{"compound": "GeH₄ on the bare titanium (0001) surface", "system": "coverage 0.84 per nm², reacted: split into GeH (on Ti) and 3 × H (on Ti), 3 Ge-H bonds opened", "method": "r²SCAN+rVV10", "remark": "the slab's magnetism is unchecked; the slab's magnetism is probably much exaggerated; some Bader basins are ill defined", "Σq_Bader over the original adsorbate atoms [e]": -3.13}
{"compound": "HBr on clean RuO₂(110)", "system": "coverage 0.85 per nm², reacted: split into Br (on Ru) and H (on O), 1 Br-H bond opened", "method": "r²SCAN+rVV10", "remark": "the slab's magnetism is unchecked; the slab's magnetism is probably much exaggerated", "Σq_Bader over the original adsorbate atoms [e]": 0.16, "Δφ upon adsorption [eV]": 0.30, "magnitude of the net Hirshfeld spin moment on the adsorbate [μ_B]": 0.07}
{"compound": "HBr on clean TaC(100)", "system": "coverage 0.78 per nm², reacted: split into Br (on Ta) and H (on Ta), 1 Br-H bond opened", "method": "r²SCAN+rVV10", "Σq_Bader over the original adsorbate atoms [e]": -1.09, "Δφ upon adsorption [eV]": 0.89}